First-principles data

1. gold tantalum telluride AuTaTe<sub>5</sub> [Cmcm]: r2SCAN+rVV10 tellurium 5p occupation number per atom 4.2, centre of gravity of the occupied Te 5p states with respect to the Fermi energy -3.34 eV
2. Na3AlSe3 [P21/c]: r2SCAN+rVV10 aluminum 3p occupation number per atom 1.8, selenium 4p occupation number per atom 5.0, band center ε_4p − E<sub>VBM</sub> of occupied Se states -1.37 eV
3. cesium cadmium fluoride Cs<sub>6</sub>CdF<sub>8</sub> [R-3]: r2SCAN meta-GGA cesium 5p occupation number per atom 5.9, band center ε_5p − E<sub>VBM</sub> of occupied Cs states -5.44 eV, cadmium 4d occupation number per atom 10, band center ε_4d − E<sub>VBM</sub> of occupied Cd states -4.77 eV, fluorine 2p occupation number per atom 5.8, band center ε_2p − E<sub>VBM</sub> of occupied F states -0.73 eV
4. lanthanum nickel iridium antimonide La<sub>2</sub>NiIr<sub>3</sub>Sb<sub>4</sub> [P-4m2]: r2SCAN meta-GGA lanthanum 5d occupation number per atom 2.2, centre of gravity of the occupied La 5d states with respect to the Fermi energy -2.57 eV, lanthanum 4f occupation number per atom 0.2, centre of gravity of the occupied La 4f states with respect to the Fermi energy -1.74 eV, nickel 3d occupation number per atom 9.0, centre of gravity of the occupied Ni 3d states with respect to the Fermi energy -1.59 eV
5. Zr-Cu-Zn compound Zr<sub>3</sub>Cu<sub>2</sub>Zn [Fd-3m]: r2SCAN meta-GGA zirconium 4d occupation number per atom 3.2, centre of gravity of the occupied Zr 4d states with respect to the Fermi energy -1.53 eV, copper 3d occupation number per atom 9.7, centre of gravity of the occupied Cu 3d states with respect to the Fermi energy -3.29 eV, zinc 3d occupation number per atom 9.9, centre of gravity of the occupied Zn 3d states with respect to the Fermi energy -7.26 eV
6. LaY2ZrN4 [P2/m]: r2SCAN meta-GGA lanthanum 5d occupation number per atom 1.6, centre of gravity of the occupied La 5d states with respect to the Fermi energy -3.44 eV, lanthanum 4f occupation number per atom 0.2, centre of gravity of the occupied La 4f states with respect to the Fermi energy -2.74 eV, yttrium 4d occupation number per atom 1.5, centre of gravity of the occupied Y 4d states with respect to the Fermi energy -3.28 eV
7. monoclinic Tl2Ca2USe6 (thallium calcium uranium selenide) [No. 12]: r2SCAN+rVV10 thallium 6s occupation number per atom 1.9, band center ε_6s − E<sub>VBM</sub> of occupied Tl states -3.86 eV, thallium 6p occupation number per atom 1.0, uranium 6d occupation number per atom 2.9, uranium 5f occupation number per atom 2.8, band center ε_5f − E<sub>VBM</sub> of occupied U states -0.88 eV
8. yttrium niobium chloride YNb<sub>6</sub>Cl<sub>18</sub> [R-3]: r2SCAN+rVV10 yttrium 4d occupation number per atom 1.6, niobium 4d occupation number per atom 3.8, band center ε_4d − E<sub>VBM</sub> of occupied Nb states -3.33 eV, chlorine 3p occupation number per atom 5.3, band center ε_3p − E<sub>VBM</sub> of occupied Cl states -4.37 eV
9. mercury zinc nickel fluoride HgZnNiF<sub>6</sub> [P-31c]: r2SCAN+U fluorine 2p occupation number per atom 5.7, band center ε_2p − E<sub>VBM</sub> of occupied F states -3.00 eV
10. Y-Pt compound Y<sub>3</sub>Pt<sub>5</sub> [Cmcm]: r2SCAN meta-GGA yttrium 4d occupation number per atom 2.0, centre of gravity of the occupied Y 4d states with respect to the Fermi energy -3.10 eV, platinum 5d occupation number per atom 9.0, centre of gravity of the occupied Pt 5d states with respect to the Fermi energy -3.24 eV
11. rubidium mercury zirconium oxide Rb<sub>2</sub>HgZr<sub>3</sub>O<sub>8</sub> [R3m]: r2SCAN meta-GGA rubidium 4p occupation number per atom 6.0, band center ε_4p − E<sub>VBM</sub> of occupied Rb states -9.20 eV, mercury 5d occupation number per atom 9.8, band center ε_5d − E<sub>VBM</sub> of occupied Hg states -5.12 eV, zirconium 4d occupation number per atom 1.8, band center ε_4d − E<sub>VBM</sub> of occupied Zr states -2.76 eV
12. Y-Rh compound Y<sub>3</sub>Rh [Pnma]: r2SCAN meta-GGA yttrium 4d occupation number per atom 2.0, centre of gravity of the occupied Y 4d states with respect to the Fermi energy -1.52 eV, rhodium 4d occupation number per atom 8.4, centre of gravity of the occupied Rh 4d states with respect to the Fermi energy -2.68 eV
13. Sr-Ni-Ga compound SrNi<sub>4</sub>Ga<sub>8</sub> [I4/mmm]: r2SCAN meta-GGA nickel 3d occupation number per atom 8.9, centre of gravity of the occupied Ni 3d states with respect to the Fermi energy -2.08 eV, gallium 4s occupation number per atom 1.1, centre of gravity of the occupied Ga 4s states with respect to the Fermi energy -6.88 eV, gallium 4p occupation number per atom 2.3, centre of gravity of the occupied Ga 4p states with respect to the Fermi energy -4.13 eV
14. Eu-Tl compound EuTl<sub>2</sub> [P6<sub>3</sub>/mmc]: r2SCAN meta-GGA europium 5d occupation number per atom 1.5, centre of gravity of the occupied Eu 5d states with respect to the Fermi energy -3.05 eV, europium 4f occupation number per atom 6.9, centre of gravity of the occupied Eu 4f states with respect to the Fermi energy -0.47 eV, thallium 6s occupation number per atom 1.2, centre of gravity of the occupied Tl 6s states with respect to the Fermi energy -6.89 eV
15. sodium uranium hafnium sulfide Na<sub>4</sub>UHf<sub>3</sub>S<sub>8</sub> [R-3m]: r2SCAN meta-GGA uranium 6d occupation number per atom 2.5, uranium 5f occupation number per atom 3.0, centre of gravity of the occupied U 5f states with respect to the Fermi energy -1.03 eV, hafnium 5d occupation number per atom 2.8, sulfur 3p occupation number per atom 4.8, centre of gravity of the occupied S 3p states with respect to the Fermi energy -4.70 eV
16. Nb2V3Mo [R-3m]: r2SCAN meta-GGA niobium 4d occupation number per atom 4.2, centre of gravity of the occupied Nb 4d states with respect to the Fermi energy -1.61 eV, vanadium 3d occupation number per atom 3.9, centre of gravity of the occupied V 3d states with respect to the Fermi energy -1.39 eV, molybdenum 4d occupation number per atom 5.4, centre of gravity of the occupied Mo 4d states with respect to the Fermi energy -2.18 eV
17. C<sub>10</sub>H<sub>4</sub>O<sub>4</sub>Pb [P-1]: r2SCAN+rVV10 lead 6s occupation number per atom 1.9, band center ε_6s − E<sub>VBM</sub> of occupied Pb states -5.31 eV, lead 6p occupation number per atom 0.9, band center ε_6p − E<sub>VBM</sub> of occupied Pb states -3.24 eV, hydrogen 1s occupation number per atom 0.7, band center ε_1s − E<sub>VBM</sub> of occupied H states -6.17 eV
18. HfTi3In4 [Pmma]: r2SCAN meta-GGA indium 5p occupation number per atom 2.4, centre of gravity of the occupied In 5p states with respect to the Fermi energy -3.31 eV
19. lithium nickel nitride Li<sub>5</sub>Ni<sub>3</sub>N<sub>3</sub> [P-62m]: r2SCAN meta-GGA nickel 3d occupation number per atom 8.6, centre of gravity of the occupied Ni 3d states with respect to the Fermi energy -2.07 eV, nitrogen 2p occupation number per atom 4.5, centre of gravity of the occupied N 2p states with respect to the Fermi energy -4.38 eV
20. scandium iridium boride ScIr<sub>3</sub>B [Pm-3m]: r2SCAN meta-GGA scandium 3d occupation number per atom 1.7, centre of gravity of the occupied Sc 3d states with respect to the Fermi energy -3.13 eV, iridium 5d occupation number per atom 7.9, centre of gravity of the occupied Ir 5d states with respect to the Fermi energy -3.52 eV, boron 2p occupation number per atom 2.6, centre of gravity of the occupied B 2p states with respect to the Fermi energy -6.04 eV
21. Ta<sub>3</sub>O<sub>7</sub>F [Cmmm]: r2SCAN meta-GGA tantalum 5d occupation number per atom 2.3, band center ε_5d − E<sub>VBM</sub> of occupied Ta states -4.02 eV, oxygen 2p occupation number per atom 4.9, band center ε_2p − E<sub>VBM</sub> of occupied O states -2.56 eV, fluorine 2p occupation number per atom 5.5, band center ε_2p − E<sub>VBM</sub> of occupied F states -6.64 eV
22. HfZr3Bi4 [Pmmn]: r2SCAN+rVV10 bismuth 6p occupation number per atom 3.5, centre of gravity of the occupied Bi 6p states with respect to the Fermi energy -2.87 eV
23. scandium platinum germanide Sc<sub>5</sub>Pt<sub>9</sub>Ge<sub>7</sub> [P-6]: r2SCAN meta-GGA scandium 3d occupation number per atom 1.8, centre of gravity of the occupied Sc 3d states with respect to the Fermi energy -2.42 eV, platinum 5d occupation number per atom 9.0, centre of gravity of the occupied Pt 5d states with respect to the Fermi energy -4.05 eV, germanium 4s occupation number per atom 1.4, centre of gravity of the occupied Ge 4s states with respect to the Fermi energy -9.77 eV
24. zinc gallium fluoride Zn<sub>2</sub>GaF<sub>8</sub> [P-1]: r2SCAN+rVV10 zinc 3d occupation number per atom 9.8, centre of gravity of the occupied Zn 3d states with respect to the Fermi energy -3.89 eV, gallium 4s occupation number per atom 0.4, centre of gravity of the occupied Ga 4s states with respect to the Fermi energy -5.38 eV, gallium 4p occupation number per atom 0.5, centre of gravity of the occupied Ga 4p states with respect to the Fermi energy -3.20 eV